DFT results

Q: What does PBE give for B1 Ir1 Pt1 Tm1 in P3212, no. 153 (remark: 4f levels left out)?
A: The calculated energy band gap is 0.0 eV.

Q: What does HSE06 give for potassium scandium double tungstate in C2/m, no. 12?
A: The calculated energy band gap is 4.7 eV.